Simulation summary

| compound | space group | system | functional | remark | result |
|---|---|---|---|---|---|
| Ta$_4$W$_3$ | No. 166 | $\mathrm{Nb_{Ta}}$ defect (next to 5 Ta and 3 W), sublattice concentration 1/16 | PBEsol | - | density of states within about 0.4 eV of the Fermi energy 0.819 states/eV per atom |
| ScPt2Sn | P63/mmc | neutral Pt interstitial, 32-atom cell | PBEsol | - | density of states within about 0.4 eV of the Fermi energy 0.418 states/eV per atom |
| ordered Mg$_{0.5}$Cd$_{0.5}$Te | No. 122 | - | MACE-MPA-0 (machine-learned potential) | - | atomic volume 35.7 Å3/atom |
| Ru | - | - | r2SCAN+D3(BJ)-ATM | - | density of states within about 0.2 eV of the Fermi energy 0.776 states/eV per atom; average Fermi velocity 6.750 10⁵ m/s |
| CrRh2Co | I4/mmm | (100) surface, 7.4 Å film | HSE06 | - | net magnetic moment μ 1.59 μB/atom |
| SrRuP$_2$O$_8$ | No. 12 | $\mathrm{N_{O}}$ defect (site 1 of 3), 12.5% N-doped | LDA | - | theoretical maximum gap around the Fermi energy 0.876 eV; theoretical gap between the highest occupied and lowest unoccupied levels 0.041 eV |
| AuSn(110) surface | No. 123 | t$_{film}$ = 19.5 Å | r²SCAN | - | work function 4.36 eV |
| In$_5$Ga$_3$P$_3$As$_5$ | No. 25 | neutral $\mathrm{Va_{As}}$ defect (site 4 of 4), supercell of 32 atoms | LDA | doubtful | total magnetic moment per cell 0.005 Bohr magnetons; largest atomic spin magnetic moment 0.001 Bohr magnetons |